Si7Ge3Sn4 (R3m, no. 160), +1% equibiaxial strain in (10-10); PET-OMAD-S (machine-learned potential); E(ε) − E(0) 1.701 meV atom⁻¹; average in-plane stress (tensile positive) 1.114 GPa
TaMo2C3 (P-6m2, no. 187), ε_[0001] = -1.6%, uniaxial; PET-OMat-S (machine-learned potential); E(ε) − E(0) 5.741 meV atom⁻¹; stress along the uniaxial loading direction (positive for tension) -10.84 GPa
MnFe2Ni9 (P4/mmm, no. 123), +1.5% equibiaxial strain in (001); MEAM (force field); E(ε) − E(0) 3.950 meV atom⁻¹; average in-plane stress (tensile positive) 3.664 GPa
Ga2AlAs3 (P3m1, no. 156), -1.6% equibiaxial strain in (10-10); PET-OMAD-S (machine-learned potential); E(ε) − E(0) 4.906 meV atom⁻¹; average in-plane stress (tensile positive) -2.185 GPa